We ran ωB97M-V/C-PCM//B3LYP-D4 with no outer waters on ligand exchange between [Sb(OH)4]⁻ and HF yielding [SbF(OH)3]⁻ and H2O in aqueous solution (remark: not checked against measurements, and ωB97M-V/SMD's mean absolute error on binding constants is 8.1 log units) and found that its logarithmic equilibrium constant log K at 25 °C is 12.6.
We ran PBE0-D3(BJ)/SMD//B3LYP-D4 with no outer waters and a literature proton hydration energy on the aqueous equilibrium [ZrCl2(OH)2(H2O)2] + Cl⁻ + H⁺ ⇌ [ZrCl3(OH)(H2O)2] + H2O (remark: not checked against measurements, and ωB97M-V/SMD's mean absolute error on binding constants is 8.1 log units) and found that its logarithmic equilibrium constant log K at 25 °C is 6.9.
When the conversion of [Sb(OH)3] to [Sb(C2H6O7P2)(OH)(H2O)] in water with uptake of C2H8O7P2 and release of H2O (ligand, in any protonation state: 1-hydroxyethane-1,1-diphosphonate) is calculated with LC-ωPBE-D3(BJ)/SMD//B3LYP-D4 with no outer waters (remark: not checked against measurements, and ωB97M-V/SMD's mean absolute error on binding constants is 8.1 log units), the logarithmic equilibrium constant log K at 25 °C is 7.8.
We ran PBE0-D3(BJ)/SMD//B3LYP-D4 with 12 explicit outer waters on the conversion of [Zr(OH)2(H2O)6]²⁺ to [Zr(C6H6O7)(H2O)5]²⁺ in water with uptake of one C6H8O7 and loss of 3 H2O (ligand, in any protonation state: citrate) (remark: not checked against measurements, and ωB97M-V/SMD's mean absolute error on binding constants is 1.8 log units) and found that its logarithmic equilibrium constant log K at 25 °C is 9.7.
We ran ωB97M-V/SMD//B3LYP-D4 with 12 explicit outer waters on the aqueous equilibrium [AsO2(HO2)2]⁻ + H2O2 + H2O ⇌ [As(HO2)3(OH)3]⁻ (ligand, in any protonation state: peroxide) (remark: not checked against measurements, and ωB97M-V/SMD's mean absolute error on binding constants is 1.8 log units) and found that its logarithmic equilibrium constant log K at 25 °C is -0.6 and its standard reaction Gibbs energy at 25 °C is 3.4 kJ mol⁻¹.
We ran ωB97M-V/SMD//B3LYP-D4 with no outer waters on the conversion of [Hf(OH)4(H2O)2] to [Hf(NH3)(OH)4(H2O)] in water with uptake of NH3 and release of H2O (remark: not checked against measurements, and ωB97M-V/SMD's mean absolute error on binding constants is 8.1 log units) and found that its logarithmic equilibrium constant log K at 25 °C is 2.9 and its standard reaction Gibbs energy at 25 °C is -16.6 kJ mol⁻¹.
We ran ωB97M-V/SMD//B3LYP-D4 with 12 explicit outer waters plus a DLPNO-CCSD(T) correction found without them on the reaction [VO2(H2O)4]⁺ + H2O2 ⇌ [VO(O2)(H2O)4]⁺ + H2O in aqueous solution (ligand, in any protonation state: peroxide) (remark: not checked against measurements, and ωB97M-V/SMD's mean absolute error on binding constants is 1.8 log units) and found that its logarithmic equilibrium constant log K at 25 °C is 5.6.
We ran ωB97M-V/SMD//B3LYP-D4 with 12 explicit outer waters on the aqueous equilibrium [VO2F(OH)]⁻ + HF ⇌ [VO2F2]⁻ + H2O (remark: not checked against measurements, and ωB97M-V/SMD's mean absolute error on binding constants is 1.8 log units) and found that its logarithmic equilibrium constant log K at 25 °C is 1.3 and its standard reaction Gibbs energy at 25 °C is -7.7 kJ mol⁻¹.
We ran DLPNO-CCSD(T)/CBS//B3LYP-D4 plus ωB97M-V/SMD solvation with no outer waters on the aqueous equilibrium [MoO3(OH)]⁻ + C2H4O3 ⇌ [MoO2(C2H2O3)(OH)(H2O)]⁻ (ligand, in any protonation state: glycolate) (remark: not checked against measurements, and ωB97M-V/SMD's mean absolute error on binding constants is 8.1 log units) and found that its logarithmic equilibrium constant log K at 25 °C is 1.4.
We ran ωB97M-V/C-PCM//B3LYP-D4 with no outer waters on ligand exchange between [Ge(OH)5]⁻ and H4SiO4 yielding [Ge(H3SiO4)(OH)4]⁻ and H2O in aqueous solution (ligand, in any protonation state: silicate) (remark: not checked against measurements, and ωB97M-V/SMD's mean absolute error on binding constants is 8.1 log units) and found that its logarithmic equilibrium constant log K at 25 °C is 4.6.
We ran ωB97M-V/C-PCM//B3LYP-D4 with no outer waters and a literature proton hydration energy on the aqueous equilibrium [VO(OH)3] + Cl⁻ + H2O + H⁺ ⇌ [VO2Cl(H2O)3] (remark: not checked against measurements, and ωB97M-V/SMD's mean absolute error on binding constants is 8.1 log units) and found that its logarithmic equilibrium constant log K at 25 °C is -6.4.
When the aqueous equilibrium [Ge(OH)5]⁻ + C6H8O7 ⇌ [Ge(C6H5O7)(OH)2(H2O)]⁻ + 2 H2O (ligand, in any protonation state: citrate) is calculated with ωB97M-V/SMD//B3LYP-D4 with no outer waters (remark: not checked against measurements, and ωB97M-V/SMD's mean absolute error on binding constants is 8.1 log units), the logarithmic equilibrium constant log K at 25 °C is 12.5 and the standard reaction Gibbs energy at 25 °C is -71.5 kJ mol⁻¹.
When the conversion of [NbOF2(OH)(H2O)2] to [NbOF3(H2O)2] in water with uptake of HF and release of H2O is calculated with DLPNO-CCSD(T)/CBS//B3LYP-D4 plus ωB97M-V/SMD solvation with no outer waters (remark: not checked against measurements, and ωB97M-V/SMD's mean absolute error on binding constants is 8.1 log units), the logarithmic equilibrium constant log K at 25 °C is 6.7.
We ran ωB97M-V/C-PCM//B3LYP-D4 with no outer waters on ligand exchange between [B(OH)4]⁻ and HF yielding [BF(OH)3]⁻ and H2O in aqueous solution (remark: not checked against measurements, and ωB97M-V/SMD's mean absolute error on binding constants is 8.1 log units) and found that its logarithmic equilibrium constant log K at 25 °C is 10.9.
When the conversion of [Ti(OH)4(H2O)2] to [Ti(C7H5O2)(OH)3(H2O)2] in water with uptake of C7H6O2 and release of H2O (ligand, in any protonation state: benzoate) is calculated with ωB97M-V/SMD//B3LYP-D4 with no outer waters (remark: not checked against measurements, and ωB97M-V/SMD's mean absolute error on binding constants is 8.1 log units), the logarithmic equilibrium constant log K at 25 °C is 5.1 and the standard reaction Gibbs energy at 25 °C is -28.9 kJ mol⁻¹.
When the aqueous equilibrium [MoCl3(OH)(H2O)2] + Cl⁻ + H⁺ ⇌ [MoCl4(H2O)2] + H2O is calculated with r²SCAN-D4/SMD//B3LYP-D4 with no outer waters and a literature proton hydration energy (remark: not checked against measurements, and ωB97M-V/SMD's mean absolute error on binding constants is 8.1 log units), the logarithmic equilibrium constant log K at 25 °C is 2.0.
When the reaction [Ti(OH)4(H2O)2] + C6H5NO2 ⇌ [Ti(C6H4NO2)(OH)3(H2O)] + 2 H2O in aqueous solution (ligand, in any protonation state: picolinate) is calculated with PBE0-D3(BJ)/SMD//B3LYP-D4 with 12 explicit outer waters (remark: not checked against measurements, and ωB97M-V/SMD's mean absolute error on binding constants is 1.8 log units), the logarithmic equilibrium constant log K at 25 °C is 11.0.
When the aqueous equilibrium [MoO3(H2SiO4)]²⁻ + H4SiO4 + H2O ⇌ [MoO3(H3SiO4)2(H2O)]²⁻ (ligand, in any protonation state: silicate) is calculated with r²SCAN-D4/SMD//B3LYP-D4 with 12 explicit outer waters (remark: not checked against measurements, and ωB97M-V/SMD's mean absolute error on binding constants is 1.8 log units), the logarithmic equilibrium constant log K at 25 °C is -1.2.
When ligand exchange between [SiO(OH)3]⁻ and C6H8O7 yielding [Si(C6H6O7)(OH)3]⁻ and H2O in aqueous solution (ligand, in any protonation state: citrate) is calculated with ωB97M-V/SMD//B3LYP-D4 with 12 explicit outer waters (remark: not checked against measurements, and ωB97M-V/SMD's mean absolute error on binding constants is 1.8 log units), the logarithmic equilibrium constant log K at 25 °C is 4.0 and the standard reaction Gibbs energy at 25 °C is -22.6 kJ mol⁻¹.
When the reaction of [MoO4]²⁻ with H2O2 in water to give [MoO3(O2)]²⁻ and H2O (ligand, in any protonation state: peroxide) is calculated with r²SCAN-D4/SMD//B3LYP-D4 with no outer waters (remark: not checked against measurements, and ωB97M-V/SMD's mean absolute error on binding constants is 8.1 log units), the logarithmic equilibrium constant log K at 25 °C is 3.7.
We ran PBE0-D3(BJ)/SMD//B3LYP-D4 with no outer waters on the aqueous equilibrium [Ti(OH)4(H2O)2] + C5H9NO4 ⇌ [Ti(C5H7NO4)(OH)2(H2O)] + 3 H2O (ligand, in any protonation state: L-glutamate) (remark: not checked against measurements, and ωB97M-V/SMD's mean absolute error on binding constants is 8.1 log units) and found that its logarithmic equilibrium constant log K at 25 °C is 9.0.
When the complexation equilibrium [Zr(OH)4(H2O)2] + H⁺ + Br⁻ ⇌ [ZrBr(OH)3(H2O)2] + H2O in aqueous medium is calculated with DLPNO-CCSD(T)/CBS//B3LYP-D4 plus ωB97M-V/SMD solvation with no outer waters and a literature proton hydration energy (remark: not checked against measurements, and ωB97M-V/SMD's mean absolute error on binding constants is 8.1 log units), the logarithmic equilibrium constant log K at 25 °C is 9.0.
When the aqueous equilibrium [VO(OH)3] + H4SiO4 ⇌ [VO(H3SiO4)(OH)2] + H2O (ligand, in any protonation state: silicate) is calculated with ωB97M-V/C-PCM//B3LYP-D4 with no outer waters (remark: not checked against measurements, and ωB97M-V/SMD's mean absolute error on binding constants is 8.1 log units), the logarithmic equilibrium constant log K at 25 °C is 0.0.
When the reaction of aqueous B(OH)3 with C3H4O4 to form B(C3H3O4)(OH)2(H2O) (ligand, in any protonation state: malonate) is calculated with ωB97M-V/SMD//B3LYP-D4 with 12 explicit outer waters plus a DLPNO-CCSD(T) correction found without them (remark: not checked against measurements, and ωB97M-V/SMD's mean absolute error on binding constants is 1.8 log units), the logarithmic equilibrium constant log K at 25 °C is -3.8.
When [SnCl3(OH)3]²⁻ + H⁺ + Cl⁻ ⇌ [SnCl4(OH)2]²⁻ + H2O in water is calculated with ωB97M-V/SMD//B3LYP-D4 with 12 explicit outer waters (remark: not checked against measurements, and ωB97M-V/SMD's mean absolute error on binding constants is 1.8 log units), the logarithmic equilibrium constant log K at 25 °C is 1.3 and the standard reaction Gibbs energy at 25 °C is -7.3 kJ mol⁻¹.
When the aqueous equilibrium [Sb(OH)3] + HF ⇌ [SbF(OH)2(H2O)] is calculated with PBE0-D3(BJ)/SMD//B3LYP-D4 with no outer waters (remark: not checked against measurements, and ωB97M-V/SMD's mean absolute error on binding constants is 8.1 log units), the logarithmic equilibrium constant log K at 25 °C is 4.8.
We ran PBE0-D3(BJ)/SMD//B3LYP-D4 with 12 explicit outer waters on ligand exchange between [AsO2(OH)2]⁻ and C4H6O6 yielding [As(C4H3O6)(OH)3]⁻ and H2O in aqueous solution (ligand, in any protonation state: L-tartrate) (remark: not checked against measurements, and ωB97M-V/SMD's mean absolute error on binding constants is 1.8 log units) and found that its logarithmic equilibrium constant log K at 25 °C is -3.3.
When ligand exchange between [Si(C2H3O2)(OH)4]⁻ and C2H4O2 yielding [Si(C2H3O2)2(OH)3]⁻ and H2O in aqueous solution (ligand, in any protonation state: acetate) is calculated with LC-ωPBE-D3(BJ)/SMD//B3LYP-D4 with no outer waters (remark: not checked against measurements, and ωB97M-V/SMD's mean absolute error on binding constants is 8.1 log units), the logarithmic equilibrium constant log K at 25 °C is 1.3.
When ligand exchange between [MoO3(OH)]⁻ and H2O2 yielding [MoO2(O2)(OH)]⁻ and H2O in aqueous solution (ligand, in any protonation state: peroxide) is calculated with r²SCAN-D4/SMD//B3LYP-D4 with no outer waters (remark: not checked against measurements, and ωB97M-V/SMD's mean absolute error on binding constants is 8.1 log units), the logarithmic equilibrium constant log K at 25 °C is 5.6.
When ligand exchange between [TeO(OH)5]⁻ and H4SiO4 yielding [TeO(H3SiO4)(OH)4]⁻ and H2O in aqueous solution (ligand, in any protonation state: silicate) is calculated with ωB97M-V/SMD//B3LYP-D4 with no outer waters (remark: not checked against measurements, and ωB97M-V/SMD's mean absolute error on binding constants is 8.1 log units), the logarithmic equilibrium constant log K at 25 °C is 2.7 and the standard reaction Gibbs energy at 25 °C is -15.3 kJ mol⁻¹.
When the conversion of [Ta(O2)(OH)3(H2O)2] to [Ta(O2)2(OH)(H2O)3] in water with uptake of H2O2 and release of H2O (ligand, in any protonation state: peroxide) is calculated with r²SCAN-D4/SMD//B3LYP-D4 with no outer waters (remark: not checked against measurements, and ωB97M-V/SMD's mean absolute error on binding constants is 8.1 log units), the logarithmic equilibrium constant log K at 25 °C is 0.7.
We ran ωB97M-V/SMD//B3LYP-D4 with no outer waters on the conversion of [Zr(OH)2(H2O)6]²⁺ to [Zr(C4H4O6)(H2O)6]²⁺ in water with uptake of one C4H6O6 and loss of 2 H2O (ligand, in any protonation state: L-tartrate) (remark: not checked against measurements, and ωB97M-V/SMD's mean absolute error on binding constants is 8.1 log units) and found that its logarithmic equilibrium constant log K at 25 °C is 8.4 and its standard reaction Gibbs energy at 25 °C is -47.7 kJ mol⁻¹.